ScAg$_{6}$Al$_{6}$ (space group Immm, no. 71) was studied in r²SCAN, where its real dielectric function ε$_{1}$(633 nm) equals -8.0 and its Im(ε) at 633 nm equals 29.
Y4GePSe2 (space group P2/m) was studied in r²SCAN, where its real dielectric function ε$_{1}$(633 nm) equals 5.9 and its Im(ε) at 633 nm equals 8.0.
V6GaSn (space group Pm-3) was studied in r²SCAN, where its real dielectric function ε$_{1}$(633 nm) equals 9.1 and its Im(ε) at 633 nm equals 27.
Within r²SCAN, D03 TbMg$_{3}$ is found to have a real dielectric function ε$_{1}$(633 nm) of -1.2 and an Im(ε) at 633 nm of 18.
Within r2SCAN+rVV10, Ca$_{2}$RhBi$_{2}$ (space group C2/m, no. 12) is found to have a real dielectric function ε$_{1}$(633 nm) of 4.3 and an Im(ε) at 633 nm of 11.
Within r²SCAN, PdAgAuAl (space group P4mm, no. 99) is found to have a real dielectric function ε$_{1}$(633 nm) of -15 and an Im(ε) at 633 nm of 7.6.
MnCuAl (space group P4/nmm) was studied in r²SCAN, where its real dielectric function ε$_{1}$(633 nm) equals -0.60 and its Im(ε) at 633 nm equals 26.
Ag$_{2}$Ga$_{2}$Bi (space group I4/mmm, no. 139) was studied in r²SCAN, where its real dielectric function ε$_{1}$(633 nm) equals -22 and its Im(ε) at 633 nm equals 26.
Au3Ga (space group Imm2) was studied in r²SCAN, where its real dielectric function ε$_{1}$(633 nm) equals -15 and its Im(ε) at 633 nm equals 13.
La$_{3}$Ga$_{2}$Al$_{9}$ (space group Immm, no. 71) was studied in r²SCAN, where its real dielectric function ε$_{1}$(633 nm) equals -7.2 and its Im(ε) at 633 nm equals 29.
Within r²SCAN, BaCa$_{2}$Au$_{2}$ (space group Cmc2$_{1}$, no. 36) is found to have a real dielectric function ε$_{1}$(633 nm) of -10 and an Im(ε) at 633 nm of 8.7.
TiBi4 (space group Ibam) was studied in r2SCAN+rVV10, where its real dielectric function ε$_{1}$(633 nm) equals -3.0 and its Im(ε) at 633 nm equals 29.
Within r²SCAN, Ba$_{4}$GaNb$_{3}$O$_{12}$ (space group Im-3m, no. 229) is found to have a real dielectric function ε$_{1}$(633 nm) of 2.8 and an Im(ε) at 633 nm of 0.16.
Within r²SCAN, Cu$_{6}$Ga$_{6}$Sn (space group Immm, no. 71) is found to have a real dielectric function ε$_{1}$(633 nm) of -25 and an Im(ε) at 633 nm of 32.
NiAl$_{2}$Si (space group Pnma, no. 62) was studied in r²SCAN, where its real dielectric function ε$_{1}$(633 nm) equals -0.74 and its Im(ε) at 633 nm equals 30.
Within r²SCAN, Rh$_{8}$GeSb$_{2}$ (space group Immm, no. 71) is found to have a real dielectric function ε$_{1}$(633 nm) of -10 and an Im(ε) at 633 nm of 38.
Within r²SCAN, alpha-NaHg is found to have a real dielectric function ε$_{1}$(633 nm) of -8.5 and an Im(ε) at 633 nm of 3.2.
Within r²SCAN, W$_{2}$NiRh (space group Pmm2, no. 25) is found to have a real dielectric function ε$_{1}$(633 nm) of 2.6 and an Im(ε) at 633 nm of 26.
Within r²SCAN, Nb$_{2}$AlB$_{6}$ (space group P6/mmm, no. 191) is found to have a real dielectric function ε$_{1}$(633 nm) of 1.5 and an Im(ε) at 633 nm of 24.
Within r²SCAN, NiRh$_{4}$Cu (space group P4/mmm, no. 123) is found to have a real dielectric function ε$_{1}$(633 nm) of -24 and an Im(ε) at 633 nm of 28.
Within r²SCAN, LaRh$_{2}$Al$_{9}$ (space group I4$_{1}$/amd, no. 141) is found to have a real dielectric function ε$_{1}$(633 nm) of -0.51 and an Im(ε) at 633 nm of 26.
Within r²SCAN, ScRu3Ga2 (space group P-3m1) is found to have a real dielectric function ε$_{1}$(633 nm) of 1.5 and an Im(ε) at 633 nm of 13.
AgAu$_{5}$Al$_{4}$ (space group Immm, no. 71) was studied in r²SCAN, where its real dielectric function ε$_{1}$(633 nm) equals -12 and its Im(ε) at 633 nm equals 24.
Ir$_{2}$CuGa$_{2}$ (space group P4/mbm, no. 127) was studied in r²SCAN, where its real dielectric function ε$_{1}$(633 nm) equals -3.1 and its Im(ε) at 633 nm equals 20.
Within r²SCAN, La$_{3}$IrC$_{4}$ (space group C2/m, no. 12) is found to have a real dielectric function ε$_{1}$(633 nm) of -1.5 and an Im(ε) at 633 nm of 9.3.
MoSi2-type Zr$_{2}$Pd was studied in r²SCAN, where its real dielectric function ε$_{1}$(633 nm) equals -7.0 and its Im(ε) at 633 nm equals 28.
Within r2SCAN+rVV10, Tl4SeS2 (space group Cmcm) is found to have a real dielectric function ε$_{1}$(633 nm) of 10 and an Im(ε) at 633 nm of 8.0.
SrCaPtAu (space group Amm2) was studied in r²SCAN, where its real dielectric function ε$_{1}$(633 nm) equals 4.5 and its Im(ε) at 633 nm equals 13.
Within r²SCAN, Y$_{2}$CrAgC (space group P4/mmm, no. 123) is found to have a real dielectric function ε$_{1}$(633 nm) of 2.1 and an Im(ε) at 633 nm of 11.
Within r2SCAN+rVV10, PdSe2 (space group Cmce) is found to have a real dielectric function ε$_{1}$(633 nm) of -2.6 and an Im(ε) at 633 nm of 27.
Within r²SCAN, La$_{3}$Mg (space group I4/mmm, no. 139) is found to have a real dielectric function ε$_{1}$(633 nm) of -17 and an Im(ε) at 633 nm of 20.
Within r²SCAN, Tb3Al (space group Pm-3m) is found to have a real dielectric function ε$_{1}$(633 nm) of -13 and an Im(ε) at 633 nm of 21.